Calculated properties

Crystal  Space group  Case  Theory  Mn-As bond length (4 nearest As atoms) [Å]  Mn–As stretching force constant for the 4 nearest As neighbors [eV/Å²]  Mn-Ga bond length (6 nearest Ga atoms) [Å]  Mn–Ga stretching force constant for the 6 nearest Ga neighbors [eV/Å²]
zinc-blende GaAs  F-43m  Mn<sub>i</sub> center, net charge: +2, number of unpaired electrons: 5  r²SCAN  2.52  4.3  2.94  1.4